Simulation summary

Q: What does DFT (r2SCAN) give for HgPdRa [P6_3/mmc, No. 194]?
A: The ΔHf is -0.56 eV/atom.

Task: estimate the DFT (r2SCAN) result for CuSi3P4 [Pmm2, No. 25].
Answer: average volume per atom 17.9 Å³ per atom

Q: What does DFT (r2SCAN) give for Li6Sb [R-3m, No. 166]?
A: The minimum over directions of the r2SCAN phonon-limited resistivity ρ at 300 K is 19.74 μΩ cm, the resistivity anisotropy ρ_max/ρ_min (r2SCAN) is 2.02, the r2SCAN electron-phonon resistivity at 77 K in the Ziman approximation is 3.12 μΩ cm, the r2SCAN phonon-limited TCR at 300 K is 0.385 % per K, the Drude relaxation time at 300 K (r2SCAN) is 14.6 fs and the unscreened plasma frequency ωp from the r²SCAN functional is 3.76 eV.

Q: What does r²SCAN+rVV10 give for Rb2B4O7 [Fdd2]?
A: The net magnetic moment μ is 0.00 μB/atom.